Relaxed structures from a DFT study of a Si vacancy near the interface of nitrided SiO2 on Si(110)

They can include metastable forms and reference structures, such as a clean host or a free molecule. Learned potentials proposed many of the starting structures, and made any amorphous part.

A periodic cell (H4N8O68Si154, charge -4), relaxed in r2SCAN:
234
Lattice="10.8886 0 0 0 11.5491 0 -0.726 -0.4287 31.4864" pbc="T T T"
Si 1.362 7.833 0.581
Si 2.571 5.696 0.719
Si 7.781 1.816 0.882
Si 2.858 9.575 0.908
Si 8.03 5.555 0.981
Si 6.74 7.537 0.958
Si 1.321 11.404 1.011
Si 6.574 11.379 0.956
Si 2.425 1.938 1.115
Si 1.138 3.894 1.132
Si 8.006 9.505 1.076
Si 6.562 3.758 1.19
Si -0.054 7.652 2.633
Si 9.368 1.816 2.72
Si 3.878 5.739 2.769
Si 9.4 5.747 2.865
Si 5.359 7.567 2.871
Si 4.015 9.505 2.918
Si 9.413 9.535 2.938
Si 5.275 11.458 2.906
Si 10.796 11.45 2.902
Si 3.85 1.81 2.988
Si 5.166 3.769 3.006
Si 10.652 3.782 2.958
Si 8.014 1.809 4.698
Si 2.53 5.675 4.712
Si 1.188 7.602 4.684
Si 1.186 3.739 4.823
Si 6.656 3.748 4.815
Si 8.014 5.677 4.776
Si 6.658 7.58 4.82
Si 2.561 9.499 4.771
Si 8.019 9.498 4.831
Si 6.673 11.438 4.798
Si 2.53 1.805 4.899
Si 1.205 11.427 4.851
Si 9.348 1.783 6.667
Si 5.276 3.697 6.726
Si 10.711 3.701 6.736
Si 3.895 5.626 6.673
Si 9.354 5.634 6.714
Si 5.263 7.543 6.708
Si 10.72 7.551 6.653
Si 3.905 9.472 6.712
Si 5.28 11.389 6.716
Si 10.705 11.392 6.739
Si 3.92 1.774 6.781
Si 9.35 9.471 6.761
Si 7.981 1.753 8.596
Si 1.19 3.671 8.649
Si 6.627 3.685 8.638
Si 2.549 5.593 8.625
Si 7.988 5.603 8.637
Si 1.181 7.516 8.611
Si 6.613 7.52 8.638
Si 2.531 9.442 8.629
Si 2.549 1.738 8.684
Si 7.976 9.436 8.676
Si 1.182 11.377 8.656
Si 6.628 11.373 8.658
Si 9.34 1.74 10.535
Si 5.258 3.668 10.54
Si 5.247 7.503 10.549
Si 3.91 1.729 10.61
Si -0.173 3.661 10.557
Si 3.879 5.579 10.589
Si 9.346 5.584 10.567
Si -0.173 7.504 10.566
Si 3.886 9.431 10.559
Si 9.353 9.429 10.594
Si 5.269 11.339 10.597
Si -0.19 11.361 10.566
Si 2.527 1.732 12.524
Si 7.957 1.726 12.45
Si 1.166 3.672 12.494
Si 6.602 3.66 12.459
Si 7.982 5.587 12.491
Si 1.197 7.48 12.506
Si 6.626 7.514 12.454
Si 2.526 9.436 12.487
Si 8.037 9.385 12.547
Si 6.648 11.328 12.536
Si 1.164 11.363 12.492
Si 2.58 5.577 12.578
Si 5.155 3.735 14.305
Si 5.231 7.487 14.326
Si 9.288 1.72 14.381
Si -0.209 3.621 14.404
Si 9.356 5.563 14.427
Si 3.93 9.457 14.383
Si -0.236 11.336 14.391
Si 5.273 -0.173 14.47
Si 3.877 1.744 14.467
Si 9.45 9.335 14.485
Si 3.779 5.634 14.646
Si 0.008 7.371 14.554
Si 1.314 3.891 16.146
Si 6.505 3.687 16.185
Si 6.646 7.605 16.2
Si 2.306 1.781 16.268
Si 7.896 1.784 16.298
Si 7.878 5.615 16.297
Si 2.533 9.448 16.272
Si 1.081 11.32 16.321
Si 1.683 7.231 16.433
Si 8.067 9.463 16.401
Si 6.613 -0.195 16.459
Si 3.467 5.857 17.594
Si -0.136 3.753 17.948
Si 4.903 3.848 17.886
Si 5.093 7.566 17.904
Si 9.434 5.676 18.03
Si 0.052 7.463 18.077
Si 3.649 1.787 18.162
Si 9.315 1.877 18.157
Si 3.788 9.451 18.235
Si -0.289 -0.085 18.27
Si 5.07 -0.049 18.315
Si 9.492 9.346 18.314
O 5.948 4.181 19.18
O 0.88 3.978 19.268
O 3.189 5.889 19.308
H 8.465 1.908 19.391
O 5.827 7.359 19.381
O 2.731 8.987 19.465
O 0.627 0.238 19.621
O 9.05 5.924 19.661
O 8.623 9.014 19.704
N 0.616 7.12 19.761
O 5.599 0.461 19.865
N 3.086 1.406 19.861
Si 1.804 8.121 20.493
Si 1.588 1.068 20.601
Si 10.248 6.364 20.692
Si 4.538 1.313 20.787
Si 5.839 4.087 20.791
Si 0.996 3.937 20.869
Si 3.374 5.737 20.9
Si 5.843 7.136 20.962
O 4.86 2.862 21.12
Si 8.493 8.459 21.214
O 0.851 2.373 21.274
N 5.096 5.583 21.325
O 2.456 4.477 21.364
O 7.355 7.332 21.434
O 1.038 9.265 21.379
O 7.242 3.584 21.506
N -0.254 4.918 21.58
N 2.775 7.201 21.642
O 9.766 7.569 21.69
O 5.111 8.333 21.803
O 1.914 0.158 21.897
O 8.233 9.771 22.124
O 8.179 0.944 22.212
O 4.585 0.664 22.277
Si 1.676 10.245 22.48
Si 7.722 2.478 22.622
Si 3.777 8.158 22.694
O 3.069 9.584 22.98
Si 8.008 11.07 23.031
Si 9.956 4.537 23.107
O 9.074 3.155 23.241
Si 5.468 0.801 23.617
O 6.42 2.161 23.607
O 8.947 5.694 23.632
O 0.685 10.388 23.724
O 6.514 11.103 23.678
O 0.387 4.47 24.074
O 4.206 7.632 24.185
O 9.051 10.94 24.26
O 6.713 6.88 24.486
O 4.418 0.725 24.869
Si 8.106 6.17 24.928
Si -0.379 10.642 24.872
Si 5.287 7.041 25.234
Si 0.865 5.208 25.422
O 0.718 6.846 25.39
O 0.03 0.413 25.727
O 4.76 5.593 25.669
O 8.978 7.282 25.711
O 2.348 4.677 25.821
H 7.8 5.028 25.8
O -0.328 9.328 25.831
Si -0.438 7.744 26.159
Si 4.156 -0.015 26.287
O 5.043 10.207 26.299
O -0.26 4.783 26.508
Si 3.788 4.743 26.606
O 5.521 7.801 26.665
O 2.642 11.066 26.697
O 4.629 3.365 26.827
Si -0.429 0.809 27.226
O 8.973 0.169 27.379
Si 5.639 9.223 27.425
O 4.7 0.898 27.491
O -0.441 2.392 27.474
O 7.176 9.671 27.671
O -0.314 7.512 27.753
Si -0.175 3.936 27.866
Si 4.855 2.373 28.101
O 3.547 5.384 28.075
Si 1.922 10.746 28.137
O 0.64 0.166 28.265
O 1.493 9.206 28.375
Si 8.214 10.69 28.377
O 1.295 4.147 28.479
O 4.814 9.257 28.843
O 6.23 2.342 28.95
O 9.64 4.548 28.899
Si 0.673 7.915 28.975
O 9.373 9.796 29.049
O 3.672 2.781 29.097
Si 2.312 5.236 29.135
O 1.712 6.718 29.212
O 2.982 11.071 29.329
O 7.423 0.044 29.448
O 8.621 2.415 29.791
Si 7.26 1.574 29.995
Si 4.019 10.03 30.061
Si 9.175 3.852 30.29
H 2.773 1.039 30.548
N -0.092 8.08 30.513
Si 9.709 9.413 30.589
Si 3.484 3.172 30.664
N 2.672 4.705 30.715
O 8.136 4.831 31.036
O 3.136 9.075 31.027
O 5.004 10.899 30.988
N 2.695 1.791 31.223
O -0.444 3.511 31.197
H 5.144 7.147 31.229
O 4.934 3.443 31.293
O 8.307 9.032 31.261
O -0.498 10.729 31.251

A periodic cell (H4N8O68Si154, charge -4), relaxed in r2SCAN:
234
Lattice="10.8886 0 0 0 11.5491 0 -0.726 -0.4287 31.4864" pbc="T T T"
Si 1.327 7.804 0.578
Si 2.538 5.667 0.713
Si 7.742 1.786 0.888
Si 2.817 9.559 0.901
Si 6.539 11.346 0.948
Si 7.974 5.527 0.955
Si 6.676 7.506 0.962
Si 1.265 11.37 1.02
Si 2.357 1.911 1.113
Si 1.088 3.883 1.123
Si 7.959 9.469 1.059
Si 6.514 3.725 1.184
Si 10.787 7.636 2.629
Si 9.302 1.806 2.733
Si 3.82 5.721 2.776
Si 9.338 5.738 2.844
Si 10.596 3.775 2.948
Si 5.301 7.552 2.884
Si 3.959 9.495 2.916
Si 9.352 9.522 2.928
Si 5.225 11.444 2.893
Si 10.732 11.438 2.904
Si 3.787 1.792 2.98
Si 5.114 3.752 3.004
Si 7.952 1.827 4.705
Si 2.478 5.682 4.726
Si 1.135 7.604 4.68
Si 1.131 3.746 4.811
Si 6.594 3.765 4.824
Si 7.957 5.695 4.768
Si 6.6 7.595 4.835
Si 2.499 9.507 4.769
Si 7.959 9.514 4.829
Si 6.613 11.453 4.789
Si 2.47 1.811 4.893
Si 1.14 11.433 4.853
Si 10.669 7.588 6.648
Si 9.29 1.822 6.674
Si 10.658 3.743 6.73
Si 5.212 3.751 6.745
Si 3.828 5.677 6.705
Si 9.296 5.671 6.708
Si 5.207 7.585 6.732
Si 3.842 9.511 6.711
Si 5.217 11.433 6.714
Si 10.644 11.425 6.75
Si 3.857 1.822 6.78
Si 9.288 9.5 6.762
Si 6.57 -0.118 8.649
Si 7.918 1.815 8.607
Si 1.129 3.737 8.647
Si 7.933 5.66 8.637
Si 1.122 7.57 8.602
Si 2.475 9.5 8.631
Si 1.119 -0.114 8.67
Si 2.484 1.804 8.687
Si 6.562 3.75 8.665
Si 2.499 5.652 8.68
Si 6.546 7.567 8.673
Si 7.908 9.49 8.674
Si 9.267 1.82 10.549
Si 10.643 7.584 10.542
Si 5.207 -0.129 10.583
Si 10.628 -0.118 10.582
Si 3.857 1.806 10.601
Si -0.239 3.731 10.551
Si 5.191 3.752 10.584
Si 9.275 5.657 10.577
Si 5.181 7.548 10.6
Si 3.846 9.492 10.553
Si 9.266 9.494 10.598
Si 3.785 5.642 10.685
Si 1.141 3.749 12.447
Si 1.16 -0.117 12.466
Si 6.591 -0.123 12.508
Si 2.511 1.809 12.532
Si 7.874 1.843 12.466
Si 7.884 5.66 12.497
Si 1.135 7.561 12.456
Si 2.506 9.494 12.482
Si 7.892 9.459 12.527
Si 6.462 3.766 12.555
Si 6.469 7.549 12.573
Si 2.502 5.659 12.729
Si 9.289 1.787 14.339
Si -0.245 3.708 14.327
Si -0.231 -0.116 14.352
Si 9.323 5.657 14.377
Si -0.187 7.586 14.407
Si 3.944 9.517 14.369
Si 9.337 9.505 14.404
Si 5.283 -0.125 14.469
Si 3.921 1.796 14.456
Si 5.002 3.888 14.453
Si 5.049 7.437 14.501
Si 3.202 5.673 15.294
Si 1.399 3.939 15.969
Si 6.596 3.684 16.142
Si 1.508 7.453 16.062
Si 6.699 7.664 16.187
Si 2.502 9.573 16.196
Si 1.089 -0.107 16.299
Si 2.403 1.847 16.265
Si 7.974 1.804 16.278
Si 7.908 5.654 16.271
Si 8.105 9.523 16.399
Si 6.649 -0.154 16.457
Si 4.011 5.668 17.701
Si 0.025 3.856 17.858
Si 5.246 7.609 17.947
Si 5.269 3.736 18.018
Si 9.509 5.718 17.963
Si 0.147 7.473 17.987
Si 9.467 1.961 18.076
Si 3.794 9.42 18.14
Si 3.76 1.81 18.177
Si 5.099 -0.078 18.292
Si -0.224 -0.042 18.269
Si 9.588 9.369 18.273
O 0.98 3.993 19.225
O 3.248 5.832 19.226
H 8.701 2.179 19.344
O 6.372 3.973 19.276
O 2.782 8.992 19.41
O 5.885 7.599 19.476
O 0.732 0.231 19.601
O 9.149 5.914 19.605
N 0.712 7.11 19.683
O 8.737 8.989 19.666
O 5.645 0.4 19.854
N 3.181 1.432 19.878
Si 1.889 8.109 20.442
Si 1.684 1.058 20.593
Si 10.349 6.347 20.631
Si 4.636 1.297 20.794
Si 1.088 3.929 20.829
Si 6.021 4.044 20.846
Si 3.483 5.707 20.823
Si 5.949 7.149 21.004
O 4.999 2.84 21.132
O 0.935 2.368 21.242
N 5.213 5.56 21.224
Si 8.603 8.436 21.176
O 2.554 4.465 21.316
O 7.482 7.294 21.427
O 1.128 9.231 21.362
N -0.172 4.899 21.539
N 2.898 7.184 21.56
O 9.885 7.55 21.641
O 7.357 3.603 21.688
O 1.997 0.13 21.884
O 5.247 8.268 21.961
O 8.319 9.749 22.079
O 8.262 0.915 22.249
O 4.677 0.658 22.288
Si 1.75 10.215 22.469
Si 7.838 2.437 22.726
Si 3.836 8.1 22.716
O 3.13 9.532 22.984
Si 8.073 11.018 23.022
Si 10.039 4.522 23.08
O 9.22 3.104 23.296
Si 5.548 0.752 23.642
O 8.992 5.66 23.585
O 6.529 2.094 23.697
O 0.753 10.371 23.712
O 6.577 11.037 23.666
O 0.474 4.503 24.038
O 4.186 7.532 24.218
O 9.105 10.861 24.254
O 6.731 6.824 24.476
O 4.474 0.667 24.873
Si 8.151 6.139 24.884
Si -0.318 10.606 24.861
Si 5.312 6.975 25.246
Si 0.909 5.189 25.423
O 0.772 6.825 25.419
O 9.022 7.268 25.648
O 0.045 0.389 25.718
O 4.818 5.521 25.706
O 2.382 4.646 25.832
H 7.873 4.997 25.764
O -0.26 9.3 25.829
Si -0.406 7.72 26.15
Si 4.165 -0.066 26.285
O 5.013 10.131 26.298
O -0.244 4.737 26.471
Si 3.813 4.693 26.628
O 5.551 7.745 26.67
O 2.636 11.044 26.683
O 4.623 3.299 26.845
Si -0.435 0.778 27.214
O 8.97 0.13 27.365
Si 5.631 9.17 27.43
O 4.717 0.832 27.498
O -0.456 2.36 27.467
O -0.333 7.481 27.747
O 7.158 9.65 27.671
Si -0.189 3.907 27.844
Si 4.835 2.308 28.118
O 3.555 5.335 28.095
Si 1.912 10.713 28.121
O 0.631 0.133 28.256
O 1.48 9.173 28.365
Si 8.206 10.662 28.371
O 1.276 4.125 28.468
O 4.8 9.204 28.847
O 9.613 4.522 28.866
O 6.2 2.3 28.98
Si 0.657 7.885 28.968
O 9.355 9.758 29.044
O 3.632 2.707 29.095
Si 2.297 5.205 29.132
O 1.703 6.691 29.199
O 2.972 11.034 29.312
O 7.428 0.017 29.452
O 8.597 2.397 29.787
Si 7.248 1.54 30.008
Si 3.997 9.991 30.053
Si 9.14 3.843 30.266
H 2.709 0.99 30.55
N -0.115 8.043 30.503
Si 9.671 9.364 30.585
Si 3.43 3.119 30.655
N 2.637 4.662 30.71
O 8.091 4.817 31.009
O 3.103 9.05 31.024
O 4.978 10.871 30.975
N 2.623 1.75 31.215
O -0.482 3.519 31.182
H 5.072 7.117 31.239
O 8.267 8.963 31.247
O 4.877 3.38 31.294
O -0.559 10.681 31.266

A periodic cell (H4N8O68Si154, charge -3, net moment 1 μB), relaxed in r2SCAN:
234
Lattice="10.8886 0 0 0 11.5491 0 -0.726 -0.4287 31.4864" pbc="T T T"
Si 1.316 7.783 0.563
Si 2.524 5.648 0.708
Si 7.732 1.769 0.884
Si 2.804 9.54 0.897
Si 6.525 11.331 0.94
Si 7.957 5.51 0.951
Si 6.662 7.489 0.955
Si 1.243 11.353 1.011
Si 2.34 1.893 1.105
Si 1.07 3.865 1.112
Si 7.948 9.45 1.052
Si 6.495 3.704 1.179
Si 10.772 7.619 2.625
Si 9.294 1.789 2.729
Si 3.808 5.711 2.772
Si 9.325 5.721 2.839
Si 10.586 3.76 2.947
Si 5.289 7.539 2.88
Si 3.944 9.479 2.914
Si 9.338 9.501 2.926
Si 5.208 11.43 2.888
Si 10.715 11.421 2.902
Si 3.773 1.778 2.975
Si 5.097 3.74 3.002
Si 7.945 1.819 4.706
Si 2.469 5.676 4.732
Si 1.122 7.596 4.676
Si 1.123 3.737 4.811
Si 6.584 3.757 4.819
Si 7.949 5.689 4.771
Si 6.587 7.586 4.83
Si 2.49 9.499 4.771
Si 7.949 9.504 4.83
Si 6.603 11.444 4.783
Si 2.462 1.803 4.893
Si 1.129 11.426 4.85
Si 10.662 7.592 6.649
Si 9.284 1.825 6.674
Si 10.657 3.746 6.729
Si 5.215 3.753 6.745
Si 3.826 5.673 6.707
Si 9.294 5.671 6.708
Si 5.202 7.587 6.734
Si 3.84 9.516 6.71
Si 5.218 11.438 6.713
Si 10.639 11.432 6.749
Si 3.854 1.821 6.777
Si 9.284 9.506 6.76
Si 6.571 -0.107 8.649
Si 7.918 1.827 8.612
Si 1.129 3.748 8.645
Si 7.933 5.673 8.64
Si 1.121 7.586 8.6
Si 2.473 9.517 8.634
Si 1.111 -0.102 8.67
Si 2.484 1.815 8.691
Si 6.561 3.761 8.668
Si 2.494 5.668 8.682
Si 6.549 7.58 8.67
Si 7.911 9.504 8.676
Si -0.24 7.6 10.542
Si 5.212 -0.11 10.585
Si 10.625 -0.102 10.591
Si 3.86 1.823 10.604
Si 9.267 1.841 10.555
Si -0.237 3.749 10.551
Si 5.19 3.772 10.589
Si 9.277 5.674 10.577
Si 5.186 7.571 10.598
Si 3.85 9.512 10.551
Si 9.266 9.505 10.604
Si 3.792 5.669 10.691
Si 1.144 3.765 12.446
Si 1.168 -0.1 12.468
Si 6.598 -0.101 12.508
Si 2.518 1.828 12.536
Si 7.875 1.869 12.474
Si 7.89 5.682 12.501
Si 1.14 7.582 12.455
Si 2.515 9.513 12.481
Si 7.892 9.477 12.537
Si 6.46 3.798 12.56
Si 6.467 7.564 12.576
Si 2.5 5.677 12.735
Si 9.298 1.804 14.34
Si -0.239 3.725 14.327
Si -0.221 -0.098 14.352
Si 9.331 5.675 14.378
Si -0.182 7.605 14.402
Si 3.952 9.544 14.368
Si 9.345 9.525 14.406
Si 5.3 -0.104 14.472
Si 3.924 1.808 14.463
Si 5.002 3.9 14.476
Si 5.058 7.468 14.523
Si 3.223 5.685 15.303
Si 1.415 3.947 15.96
Si 1.526 7.471 16.042
Si 6.614 3.698 16.151
Si 6.719 7.683 16.198
Si 2.513 9.593 16.195
Si 1.092 -0.094 16.3
Si 7.988 1.816 16.28
Si 2.411 1.854 16.271
Si 7.923 5.67 16.273
Si 8.123 9.542 16.403
Si 6.662 -0.14 16.463
Si 4.05 5.677 17.704
Si 0.045 3.866 17.856
Si 5.289 3.735 18.026
Si 9.528 5.726 17.961
Si 0.175 7.472 17.985
Si 5.264 7.631 17.956
Si 9.483 1.974 18.074
Si 3.803 9.434 18.141
Si 3.768 1.818 18.184
Si 5.111 -0.067 18.296
Si -0.214 -0.032 18.275
Si 9.613 9.375 18.271
O 0.995 3.996 19.221
O 3.261 5.837 19.208
H 8.724 2.208 19.342
O 6.39 3.973 19.279
O 2.786 9.001 19.401
O 5.893 7.623 19.484
O 0.746 0.24 19.6
O 9.166 5.919 19.598
N 0.728 7.114 19.679
O 8.763 8.976 19.655
O 5.658 0.411 19.852
N 3.193 1.435 19.878
Si 1.901 8.118 20.442
Si 1.697 1.062 20.599
Si 10.363 6.35 20.632
Si 4.647 1.304 20.798
Si 1.1 3.934 20.828
Si 3.496 5.715 20.811
Si 6.033 4.048 20.851
Si 5.962 7.157 21.01
O 5.005 2.848 21.128
O 0.95 2.373 21.241
N 5.225 5.567 21.212
Si 8.619 8.438 21.172
O 2.568 4.474 21.303
O 7.498 7.295 21.419
O 1.139 9.238 21.359
N -0.162 4.901 21.535
N 2.916 7.192 21.547
O 9.901 7.554 21.639
O 7.364 3.603 21.694
O 2.011 0.131 21.884
O 5.263 8.27 21.973
O 8.326 9.756 22.061
O 4.687 0.662 22.288
O 8.27 0.914 22.251
Si 1.759 10.217 22.473
Si 7.846 2.435 22.732
Si 3.847 8.1 22.719
O 3.136 9.53 22.987
Si 8.078 11.015 23.019
Si 10.046 4.521 23.078
O 9.23 3.102 23.294
Si 5.555 0.749 23.645
O 8.998 5.658 23.58
O 6.536 2.091 23.701
O 0.757 10.376 23.71
O 6.581 11.032 23.661
O 0.483 4.497 24.032
O 4.187 7.519 24.217
O 9.106 10.844 24.252
O 6.731 6.809 24.475
O 4.477 0.659 24.872
Si 8.155 6.131 24.881
Si -0.316 10.598 24.86
Si 5.311 6.958 25.245
Si 0.91 5.179 25.421
O 0.775 6.815 25.415
O 9.024 7.265 25.642
O 0.036 0.383 25.72
O 4.814 5.506 25.707
O 2.378 4.631 25.84
H 7.882 4.987 25.76
O -0.249 9.292 25.827
Si -0.403 7.71 26.143
Si 4.158 -0.077 26.281
O 4.991 10.11 26.292
O -0.25 4.728 26.464
Si 3.81 4.679 26.63
O 5.547 7.728 26.671
O 2.626 11.045 26.682
O 4.619 3.285 26.847
Si -0.445 0.771 27.214
O 8.96 0.123 27.368
Si 5.617 9.156 27.423
O 4.718 0.813 27.499
O -0.466 2.353 27.47
O -0.327 7.464 27.742
O 7.142 9.645 27.664
Si -0.202 3.901 27.838
Si 4.827 2.29 28.115
O 3.55 5.316 28.101
Si 1.902 10.709 28.118
O 0.618 0.124 28.259
O 1.476 9.167 28.368
Si 8.194 10.649 28.364
O 1.257 4.125 28.474
O 4.788 9.189 28.844
O 9.594 4.512 28.859
O 6.188 2.284 28.986
Si 0.658 7.874 28.961
O 9.339 9.736 29.036
O 3.619 2.686 29.092
Si 2.289 5.196 29.131
O 1.71 6.687 29.213
O 2.961 11.026 29.314
O 7.421 -0.004 29.458
O 8.588 2.378 29.789
Si 7.24 1.521 30.001
Si 3.985 9.978 30.045
Si 9.123 3.83 30.255
H 2.695 0.97 30.545
N -0.123 8.027 30.498
Si 3.415 3.098 30.649
Si 9.658 9.345 30.574
N 2.623 4.643 30.713
O 8.068 4.794 31.008
O 3.092 9.043 31.028
O 4.97 10.854 30.971
N 2.609 1.728 31.213
O -0.499 3.513 31.178
H 5.055 7.099 31.235
O 8.26 8.942 31.249
O 4.862 3.358 31.291
O -0.575 10.664 31.259

A periodic cell (H4N8O68Si154, charge +1, net moment 1 μB), relaxed in r2SCAN:
234
Lattice="10.8886 0 0 0 11.5491 0 -0.726 -0.4287 31.4864" pbc="T T T"
Si 1.319 7.766 0.527
Si 2.534 5.638 0.682
Si 7.742 1.756 0.866
Si 7.957 5.495 0.95
Si 6.665 7.472 0.938
Si 2.81 9.519 0.878
Si 6.536 11.321 0.927
Si 7.953 9.432 1.038
Si 1.246 11.336 0.983
Si 2.352 1.877 1.068
Si 1.079 3.85 1.085
Si 6.495 3.682 1.166
Si 10.78 7.588 2.608
Si 9.315 1.752 2.699
Si 3.827 5.686 2.742
Si 9.349 5.688 2.828
Si 3.789 1.745 2.947
Si 10.604 3.722 2.931
Si 5.3 7.509 2.865
Si 3.958 9.448 2.899
Si 9.354 9.466 2.912
Si 5.22 11.397 2.88
Si 10.728 11.386 2.886
Si 5.101 3.708 2.99
Si 7.979 1.766 4.684
Si 2.49 5.631 4.699
Si 1.135 7.552 4.66
Si 1.147 3.689 4.789
Si 6.61 3.707 4.787
Si 7.98 5.641 4.765
Si 6.612 7.54 4.807
Si 2.514 9.449 4.76
Si 7.979 9.456 4.821
Si 1.15 11.38 4.83
Si 6.625 11.398 4.768
Si 2.491 1.751 4.874
Si 9.324 1.76 6.645
Si 3.869 5.61 6.644
Si 10.693 7.534 6.646
Si 3.895 1.755 6.75
Si 5.252 3.687 6.711
Si 10.69 3.68 6.706
Si 9.333 5.611 6.696
Si 5.233 7.528 6.709
Si 9.321 9.449 6.748
Si 3.874 9.457 6.691
Si 5.253 11.371 6.702
Si 10.676 11.37 6.736
Si 7.96 1.736 8.583
Si 1.174 3.665 8.61
Si 6.613 3.679 8.619
Si 2.526 5.594 8.598
Si 7.973 5.603 8.628
Si 1.166 7.525 8.596
Si 6.594 7.517 8.638
Si 2.53 9.448 8.627
Si 6.605 11.36 8.638
Si 2.538 1.732 8.675
Si 7.963 9.43 8.671
Si 1.152 11.367 8.654
Si 9.319 1.729 10.51
Si -0.215 3.648 10.498
Si 5.26 3.663 10.538
Si 3.895 5.584 10.528
Si 3.916 1.725 10.591
Si 9.333 5.598 10.556
Si -0.179 7.511 10.559
Si 5.243 7.508 10.568
Si 3.892 9.444 10.559
Si 9.308 9.405 10.61
Si -0.216 11.341 10.576
Si 5.287 11.345 10.603
Si 1.147 3.634 12.388
Si 6.623 3.674 12.444
Si 2.496 5.552 12.438
Si 2.545 1.716 12.506
Si 7.986 1.743 12.455
Si 7.989 5.602 12.503
Si 1.188 7.508 12.499
Si 6.532 7.456 12.541
Si 2.545 9.442 12.493
Si 6.681 11.333 12.539
Si 1.167 11.361 12.482
Si 7.993 9.348 12.592
Si 5.215 3.612 14.323
Si -0.163 3.69 14.327
Si -0.214 -0.175 14.39
Si 3.939 1.647 14.427
Si 9.331 1.771 14.386
Si 9.383 5.622 14.427
Si 3.934 9.449 14.405
Si 3.622 5.339 14.485
Si 5.093 7.389 14.481
Si 9.446 9.386 14.498
Si 5.355 11.317 14.49
Si 0.018 7.443 14.563
Si 1.586 3.964 15.894
Si 6.547 3.721 16.224
Si 6.661 7.603 16.25
Si 1.085 -0.138 16.326
Si 2.456 1.794 16.259
Si 7.97 1.839 16.317
Si 7.937 5.635 16.312
Si 2.587 9.575 16.305
Si 8.087 9.485 16.424
Si 6.674 -0.15 16.496
Si 1.648 7.421 16.46
Si 0.163 4.006 17.834
Si 3.569 5.971 17.798
Si 9.566 2.09 18.017
Si 4.995 3.89 17.971
Si 9.531 5.803 18.006
Si 5.187 7.692 18.008
Si 3.704 1.846 18.219
Si 0.099 7.609 18.154
Si -0.246 0.014 18.296
Si 3.809 9.544 18.294
Si 5.146 0.015 18.359
Si 9.492 9.451 18.357
O 1.036 4.122 19.232
O 6.021 4.26 19.23
H 8.884 2.432 19.305
O 3.222 5.97 19.405
O 5.847 7.461 19.477
O 2.774 9.03 19.489
O 0.701 0.252 19.614
O 9.142 5.944 19.622
O 8.647 9.047 19.715
N 0.671 7.196 19.784
O 5.667 0.531 19.88
N 3.143 1.422 19.868
Si 1.635 1.101 20.617
Si 1.851 8.191 20.564
Si 10.297 6.405 20.711
Si 4.592 1.357 20.831
Si 1.05 4.005 20.861
Si 5.888 4.133 20.858
Si 3.418 5.796 21.021
O 4.868 2.923 21.101
Si 5.886 7.192 21.069
O 0.874 2.431 21.172
Si 8.531 8.505 21.251
O 2.501 4.519 21.402
N 5.137 5.631 21.375
O 1.089 9.348 21.407
O 7.271 3.599 21.543
O 7.421 7.348 21.453
N -0.218 4.949 21.556
N 2.818 7.271 21.699
O 9.82 7.62 21.683
O 1.948 0.227 21.924
O 5.163 8.379 21.904
O 8.249 9.815 22.123
O 8.2 0.961 22.237
O 4.628 0.704 22.296
Si 1.712 10.317 22.54
Si 7.755 2.489 22.671
Si 3.814 8.222 22.79
O 3.11 9.655 23.023
Si 9.986 4.56 23.109
Si 8.027 11.094 23.07
O 9.124 3.169 23.235
O 6.443 2.182 23.639
O 8.964 5.716 23.595
Si 5.492 0.818 23.666
O 6.53 11.117 23.702
O 0.707 10.449 23.756
O 0.431 4.492 24.037
O 4.206 7.641 24.249
O 9.067 10.931 24.285
O 6.712 6.858 24.482
O 4.417 0.714 24.883
Si 8.124 6.169 24.913
Si -0.365 10.65 24.914
Si 5.303 7.005 25.269
Si 0.881 5.198 25.417
O 0.74 6.834 25.381
O 4.766 5.552 25.668
O 8.995 7.288 25.683
O 0.018 0.421 25.769
O 2.35 4.648 25.829
H 7.842 5.009 25.767
O -0.294 9.319 25.841
Si -0.418 7.73 26.145
Si 4.129 -0.048 26.291
O 4.95 10.13 26.284
O -0.276 4.759 26.467
Si 3.792 4.703 26.606
O 5.538 7.748 26.7
O 2.6 11.091 26.709
O 4.621 3.318 26.825
Si -0.459 0.811 27.262
O 8.944 0.165 27.405
Si 5.6 9.191 27.417
O 4.726 0.835 27.497
O -0.476 2.391 27.508
O 7.122 9.688 27.643
O -0.29 7.462 27.738
Si -0.217 3.943 27.844
Si 4.835 2.321 28.089
O 3.546 5.338 28.082
Si 1.883 10.748 28.141
O 0.598 0.156 28.309
O 1.471 9.202 28.391
Si 8.178 10.664 28.363
O 1.238 4.178 28.485
O 4.783 9.22 28.847
O 9.574 4.546 28.869
O 6.193 2.308 28.976
Si 0.68 7.887 28.954
O 9.315 9.728 29.028
O 3.626 2.713 29.072
Si 2.298 5.225 29.12
O 1.749 6.726 29.254
O 2.949 11.054 29.342
O 7.407 -0.009 29.483
O 8.594 2.377 29.803
Si 7.237 1.529 29.972
Si 3.98 9.997 30.04
Si 9.116 3.837 30.246
H 2.712 0.973 30.516
N -0.122 8.024 30.494
Si 3.423 3.104 30.625
Si 9.653 9.335 30.553
N 2.633 4.648 30.706
O 8.055 4.782 31.02
O 3.103 9.047 31.034
O 4.963 10.86 30.986
N 2.626 1.726 31.194
O -0.506 3.53 31.178
H 5.053 7.077 31.224
O 4.867 3.353 31.29
O 8.268 8.919 31.254
O -0.583 10.652 31.256
